Calculated properties

the gas-phase ion-pair formation e⁻ + Zn(OtBu) → Zn⁺ + OtBu⁻ + e⁻ / B2GP-PLYP-D3(BJ)//ωB97X-D3(BJ) (remark: not checked against measurements) / thermochemical threshold energy at 0 K 8.82 eV